DFT results

transition-state theory on HSE06-D3(BJ)//r²SCAN+rVV10 with a ωB97M-V cluster correction gives the etch step (*Ge)SiCl3 + Cl(g) → *Ge• + SiCl4(g) (Cl• breaking the last Si-Ge back bond, from the Si side; once the site has reacted with 2 Cl2; Ge in place of two of the site's Si neighbours) on dimer-reconstructed Si(100)-(2×1) surface with each dimer atom capped by one Cl (1.18 nm² supercell) (remark: r2SCAN+rVV10 missed its lab check on barriers; includes the strain of a crowded layer; semilocal DFT tends to lower or remove radicals' barriers; without the halogen atom's spin-orbit coupling) a log10(rate/s⁻¹) per free site, from the gas at 1 Torr and 25 °C of -2.9, a log10(rate/s⁻¹) per free site, from the gas at 1 Torr and 250 °C of 0.3 and a log10(rate/s⁻¹) per free site, from the gas at 1 Torr and 600 °C of 2.1.
transition-state theory on RPBE//r²SCAN+rVV10 predicts that the etch step (*O)SiF3 + HBr(g) → *OH + SiBrF3(g) (HBr breaking the last Si-O back bond; once the site has reacted with 2 HF) on hydroxylated (101) face of α-cristobalite (SiO2) bearing 4.9 Q³ silanols per nm² (cell area 1.63 nm²) (remark: r2SCAN+rVV10 missed its lab check on barriers; a higher saddle may lie on the way; the saddle covers only a later part of the step) has a log10(r/s⁻¹) for barrier crossing per vacant site from the gas at 1 Torr and 25 °C of -23.8, a log10(r/s⁻¹) for barrier crossing per vacant site from the gas at 1 Torr and 250 °C of -12.8 and a log10(r/s⁻¹) for barrier crossing per vacant site from the gas at 1 Torr and 600 °C of -6.9.